Calculated properties

[ωB97M-V//PBE0-D3(BJ)] gas-phase reaction [ZnHBr]2 → 2 ZnHBr (remark: not checked against measurements): dissociation enthalpy at 298 K = 68.2 kJ/mol, Gibbs energy of reaction at 298 K and 1 bar = 29 kJ/mol, Gibbs energy of reaction at 500 K and 1 bar = 0.0 kJ/mol, Gibbs energy of reaction at 700 K and 1 bar = -27 kJ/mol
[ωB97M(2)//PBE0-D3(BJ)] gas-phase reaction [Be(OH)2]2 → 2 Be(OH)2 (remark: not checked against measurements): dissociation enthalpy at 298 K = 212.3 kJ/mol
[r2SCAN-D4//PBE0-D3(BJ)] gas-phase reaction [GaMe2(OMe)]2 → 2 GaMe2(OMe) (remark: not checked against measurements): dissociation enthalpy at 298 K = 185.0 kJ/mol
[PBE0-D3(BJ)] gas-phase reaction [Sb(OtBu)3]2 → 2 Sb(OtBu)3 (remark: not checked against measurements; the dimer is a loose pair): dissociation enthalpy at 298 K = 39.2 kJ/mol, reaction entropy at 298 K and 1 bar = 212 J/(mol K)
[ωB97M(2)//PBE0-D3(BJ)] gas-phase reaction [Ga(NHtBu)3]2 → 2 Ga(NHtBu)3 (remark: not checked against measurements): dissociation enthalpy at 298 K = 163.1 kJ/mol
[CCSD(T)//PBE0-D3(BJ)] the gas-phase reaction [Al(SH)3]2 → 2 Al(SH)3 (remark: not checked against measurements): dissociation enthalpy at 298 K = 134.8 kJ/mol
[PBE0-D3(BJ)] gas-phase reaction [HfMe4]2 → 2 HfMe4 (remark: not checked against measurements): dissociation enthalpy at 298 K = 33.5 kJ/mol, reaction entropy at 298 K and 1 bar = 204 J/(mol K)
[r2SCAN-D4//PBE0-D3(BJ)] gas-phase reaction [Ga(OtBu)]2 → 2 Ga(OtBu) (remark: not checked against measurements): dissociation enthalpy at 298 K = 117.5 kJ/mol
[ωB97M-V//PBE0-D3(BJ)] the gas-phase reaction [AlCl2(OAc)]2 → 2 AlCl2(OAc) (remark: not checked against measurements): dissociation enthalpy at 298 K = 151.3 kJ/mol, Gibbs energy of reaction at 298 K and 1 bar = 93 kJ/mol, Gibbs energy of reaction at 500 K and 1 bar = 51 kJ/mol, Gibbs energy of reaction at 700 K and 1 bar = 9 kJ/mol
[ωB97M(2)//PBE0-D3(BJ)] gas-phase reaction [Ta(OEt)5]2 → 2 Ta(OEt)5 (remark: not checked against measurements): dissociation enthalpy at 298 K = 178.8 kJ/mol
[ωB97M(2)//PBE0-D3(BJ)] gas-phase reaction [Ag(OEt)]2 → 2 Ag(OEt) (remark: not checked against measurements): dissociation enthalpy at 298 K = 185.2 kJ/mol
[ωB97M-V//PBE0-D3(BJ) in PySCF] gas-phase reaction Ru2Cl4(CO)6 → 2 RuCl2(CO)3 (remark: not checked against measurements): dissociation enthalpy at 298 K = 223.5 kJ/mol